Calculated properties

When a Si vacancy near the Si3N4/Si(001) interface (in Si, d = 3.8 Å from interface 1, site CN = 4 (Si), EF − EV(Si) = 0, referenced to Si) is calculated with DFT-r2SCAN (remark: one site in one model; not checked against measurements), the formation energy (charge +1) is 3.08 eV. When the band of the scissor of NH2 bonded to Hf (one mode per cell) at the reacting site after the step O-HfBr3* + NH3 → O-HfBr2(NH2)* + HBr (earlier: HfBr4 binds at O-H and loses Br as HBr) on α-cristobalite SiO2(101) slab bearing 4.9 single silanols (≡Si-OH) per square nanometer of surface (lateral cell size 1.6 nm²) is calculated with r2SCAN+rVV10 (remark: not checked against measurements; the product may have lower forms), the infrared intensity (per cell, field normal to the surface) is 7.0 km/mol. When a Si vacancy with added 3 H near the interface of HfO2/SiO2 on Si0.75Ge0.25(001) strained to Si (3.1 Å below interface 1 on the Si0.75Ge0.25 side, top SiO2/Si0.75Ge0.25(001) interface) is calculated with DFT-HSE06 (remark: one site in one model; the defect moves or rebonds away from this site; not checked against measurements), the passivation reaction energy (negative if exothermic) exchanging atoms with H2 molecules (Fermi level at mid-gap of Si0.75Ge0.25) is -2.28 eV. When the Pt_i defect in 4H-carborundum (4H polytype, charge +1, spin 1/2, about C1 symmetry, nucleus: Si with 4 C at 1.85 to 1.93 Å and 1 Pt at 2.53 Å, 1.87 Å from the atom with the most spin) is calculated with r2SCAN on HSE06 geometries, the net spin on the atom (in its Voronoi cell) is 0.009 electrons. We ran r2SCAN with semicore states on a Zn atom (bonded to 5 O at 1.92 to 2.17 Å) in amorphous multicomponent oxide with In, Ga and Zn cations in a mole ratio of 2:3:1 (no defects, quench #5) (remark: such values missed their lab check; a learned potential made the glass) and found that its quadrupole coupling C_Q of ⁶⁷Zn is -11.2 MHz. When H transfer to the surface (SiH3Cl* → SiH2Cl* + H*) on the Si-terminated TaSi2(10-12) slab with a preadsorbed Br layer of 7.9 atoms nm⁻² (simulation cell of 1.53 nm² in the surface plane) is calculated with harmonic transition-state theory on RPBE//rev-vdW-DF2 (remark: the layer has a lower arrangement that the search missed; the surface itself rearranges; may include a further rebuilding of the surface), the log10 of the reaction probability per collision from the gas (300 °C, if the layer doesn't block it) is -21.6. We ran RPBE//r2SCAN+rVV10 on the reaction WCl4* → WCl3* + Cl* (further dissociation; following WCl5 → WCl4* + Cl*; the grafted W is bonded to four Co of the surface) on Co(0001) clean surface (0.84 nm² slab cell) (remark: not checked against measurements) and found that its activation barrier is 0.20 eV and its reverse barrier (largest rise from a minimum to a saddle) is 0.34 eV. We ran DFT-PBEsol on the band of the O-H stretch of weakly hydrogen-bonded OH bonded to Si (one mode per cell) on a-Si2N2O with NH2, OH and NH surface densities of 1.7, 3.4 and 3.4 nm⁻² (lateral cell size 1.2 nm²) (remark: one small patch, and a learned potential made the glass) and found that its mean length of the stretching bonds is 0.985 Å. We ran r2SCAN+rVV10 on one Ne atom in amorphous Al2SiO5 (at one cell's lowest site, centred 2.62 Å from the nearest atom of the undisturbed glass, closest contact Ne to O 2.66 Å, at rest) (remark: a learned potential made the glass) and found that its harmonic wavenumber of the guest with the glass held still (highest mode) is 160 cm-1, its harmonic wavenumber of the guest with the glass held still (2nd highest mode) is 80 cm-1 and its harmonic wavenumber of the guest with the glass held still (3rd highest mode) is 50 cm-1. When the band of the umbrella of CH3 bonded to Si (2 modes per cell) at the reacting site after the step O-H* + O-SiMe2(NMe2)* → (O)2SiMe2* + HNMe2 (earlier: SiMe2(NMe2)2 binds at O-H and loses NMe2 as HNMe2) on amorphous InGaZnO4 surface carrying 6.9 × 10¹⁴ OH/cm² (lateral cell size 1.2 nm²) is calculated with r2SCAN+rVV10 (remark: such values missed their lab check in r2SCAN+rVV10; one small patch, and a learned potential made the glass; the product may have lower forms), the harmonic wavenumber (intensity-weighted mean) is 1248 cm-1 and the harmonic wavenumber with D in place of H is 993 cm-1. We ran r2SCAN+rVV10//rev-vdW-DF2 on C2H4_ad → 2 CH2_ad on Ir(100) (remark: the same calculation in rev-vdW-DF2 missed its lab check) and found that its activation barrier from the adsorbed reactant is 1.11 eV and its energy of the transition state relative to the gas-phase reactant is -0.81 eV. When an ordered monolayer of the thiol C10H5F17S (R-SH → RS* + H*, R = 1H,1H,2H,2H-perfluorodecyl, H* on a surface anion) on bare tetragonal SrTiO3(001), SrO-ended is calculated with r2SCAN+rVV10 on rev-vdW-DF2 geometries (remark: this kind of calculation missed its lab check), the packing density with the lowest energy per molecule (out of 1.65, 2.2 and 3.3) is 1.65 molecules/nm². When a single Ag adatom on bare InP(110) is calculated with r2SCAN+rVV10 (remark: this method missed its lab check on metal adatoms), the adsorption energy from the free atom (negative if bound) is -1.956 eV. We ran DFT-HSE06 on the Pd_i defect in Al7InN8 (Cm) (alloy with an ordered atomic arrangement) (remark: a lower state may be missing; a further charge may be stable; a charge may not be stable; this method missed its lab check) and found that its highest stable charge is 3 e. When the etch step HCl(g) → Cl (on 1 Si) + H (on 1 N) (HCl splitting its H-Cl bond, starting over Si and N) on pristine (10-10) facet of β-phase Si3N4 (periodic slab with a lateral area of 1.32 nm²) is calculated with r2SCAN+rVV10 (remark: not checked against measurements; other bonds change too), the energy of the same dissociation (from the separated reactants to its lowest product found, which may be bonded otherwise than in the equation) is -4.29 eV. We ran G0W0@ωB97X-D3(BJ)//ωB97X-D3(BJ) on gaseous Cr(OAc)3 (name: tris(acetato)chromium) (remark: not checked against measurements) and found that its binding energy of occupied level 19 (counted from the highest, with levels of like energy grouped) is 24.4 eV, its binding energy of occupied level 20 (counted from the highest, with levels of like energy grouped) is 30.4 eV and its binding energy of occupied level 21 (counted from the highest, with levels of like energy grouped) is 33.6 eV.